Calculations on tetragonal Tl$_{2}$Na$_{2}$OBr$_{2}$ (I4/mmm) with LDA (remark: doubtful: it includes the strain energy of another functional's geometry) yield a formation energy of -1.1 eV/atom. With LDA, we obtain for monoclinic NaSH (P2$_{1}$/m) (remark: doubtful: it relaxed to a cell whose proportions differ from the given one's by over 8%) a volume of 15 Å³/atom. Calculations on trigonal NbW$_{2}$CN$_{2}$ (P3m1) (under 2 GPa pressure) with r2SCAN yield a lattice constant a of 3.088 Å, a lattice constant c of 18.10 Å, a density of 11.12 g/cm³, a mean distance to the nearest neighbour of 1.962 Å, a shortest distance from C to its first shell of neighbours of 1.955 Å and a longest distance from C to its first shell of neighbours of 2.047 Å. With MACE-MPA-0 (machine-learned potential), we obtain for CdHfO3 (Pm-3m) a volume of 14 Å³/atom. Calculations on Li5Cl4Br (I4/mmm) (at 8 GPa) with r²SCAN+rVV10 yield a theoretical band gap of 7.0 eV. With PBE, we obtain for SrAl2HfO6 (Imm2) a lattice constant a of 5.384 Å, a lattice constant b of 7.528 Å, a lattice constant c of 5.265 Å, a density of 6.475 g/cm³, a mean distance to the nearest neighbour of 1.976 Å and a shortest distance from Sr to its first shell of neighbours of 2.319 Å. Calculations on monoclinic B$_{2}$NP (Cm) with GFN1-xTB (tight binding) yield a volume of 9 Å³/atom. Calculations on trigonal Mg$_{3}$Zn$_{2}$CdSe$_{6}$ (P31m) with MACE-MPA-0 (machine-learned potential) yield an elastic constant C44 of 16.22 GPa, a Poisson's ratio (Hill average) of 0.325, a longitudinal speed of sound in a polycrystal of 4.185 km/s, a transverse speed of sound in a polycrystal of 2.130 km/s and an elastic Debye temperature of 238.3 K. With PBE, we obtain for Ga2AlAsSb2 (Imm2) (+1.5% shear strain between [001] and [100]) an energy relative to the unstrained cell of 0.748 meV/atom and a shear stress of 0.578 GPa. Calculations on rhombohedral ordered CdSe$_{0.5}$Te$_{0.5}$ (R$\bar{3}$m) (+1.2% axial strain in the [0001] direction) with revPBE+D3(BJ) yield a density of states within about 0.2 eV of the Fermi level of 0.285 states/eV per atom, a mean Fermi velocity of 4.782 10⁵ m/s, an energy relative to the unstrained cell of 0.625 meV/atom and a uniaxial stress, positive in tension of 0.717 GPa. With PET-MAD-S 1.6+D3(BJ) (machine-learned potential), we obtain for trigonal ordered HgS$_{0.5}$Te$_{0.5}$ (P3m1) (in the unit cell of Cd$_{2}$STe) (remark: without LO-TO splitting) a highest zone-center phonon frequency of 251 cm-1. Calculations on trigonal Ge$_{2}$SbBiTe$_{5}$ (P3m1) with rVV10 yield a volume of 32 Å³/atom. Calculations on trigonal AgAlS$_{2}$ (P3m1) (+1% axial strain in the [1$\bar{1}$00] direction) with PBEsol yield a static dielectric constant of 20. Calculations on a free-standing 2D crystal of Bi$_{2}$Te$_{2}$Se with PBE+D3 yield a lowest optical phonon at the zone centre (negative if imaginary) of 37.42 cm⁻¹. Calculations on Ba3In2O3Se3 (Imm2) with PBE+D3 yield a volume of 26 Å³/atom. Calculations on orthorhombic Gd$_{11}$Pd$_{4}$Zn$_{9}$ (Cmmm) with PBE+U yield a lattice constant a of 14.10 Å, a lattice constant b of 21.16 Å and a lattice constant c of 3.705 Å.